{"formula": "AgAsS3Zn", "sg": "Cc, #9", "xc": "r2SCAN meta-GGA", "modulus of elasticity in shear [GPa]": 22.7, "Young's modulus [GPa]": 58.6, "Poisson's ratio": 0.29, "calculated density [g cm⁻³]": 4.54, "bulk modulus (K) [GPa]": 45.4, "universal anisotropy factor A_U": 0.88}
{"formula": "NbSn4Ti", "sg": "I4/mcm, #140", "xc": "r2SCAN meta-GGA", "modulus of elasticity in shear [GPa]": 43.4, "Young's modulus [GPa]": 113, "Poisson's ratio": 0.30, "calculated density [g cm⁻³]": 7.53, "bulk modulus (K) [GPa]": 93.4, "universal anisotropy factor A_U": 0.17}
{"formula": "La4PdPt", "sg": "P4/mcc, #124", "xc": "r2SCAN meta-GGA", "modulus of elasticity in shear [GPa]": 11.6, "Young's modulus [GPa]": 32.4, "Poisson's ratio": 0.39, "calculated density [g cm⁻³]": 8.05, "bulk modulus (K) [GPa]": 49.7, "universal anisotropy factor A_U": 0.48}
{"formula": "Ba3Ge2Mg", "sg": "Ibam, #72", "xc": "r2SCAN meta-GGA", "modulus of elasticity in shear [GPa]": 15.4, "Young's modulus [GPa]": 38.4, "Poisson's ratio": 0.25, "calculated density [g cm⁻³]": 4.57, "bulk modulus (K) [GPa]": 25.3, "universal anisotropy factor A_U": 0.59}